Q: What does r2SCAN give for Al5N2PAs2 (No. 160)?
A: The mean atomic volume is 17.0 Å³/atom.